RbVBr₆ in F-43m, +4.5% strain along [001], no Poisson relaxation | vdW-DF-cx (remark: doubtful: the gap is so narrow that the bands may be crossed or inverted) | calculated smallest direct gap 0.120 eV